Calculated properties

| Compound | Case | Theory | O–O separation in the transition state of the bond undergoing scission [Å] | Imaginary frequency of the transition state (magnitude, rigid slab) [1/cm] | Total net Bader charge of the adsorbed species in the TS geometry [e] | Zero-point energy correction to the forward activation energy [eV] |
|---|---|---|---|---|---|---|
| the reaction O2* → 2 O* on Ru(0001) precovered with 5.9 CH3 per nm² | 1.02 nm² cell | rev-vdW-DF2 | 1.59 | 468 | -0.98 | -0.03 |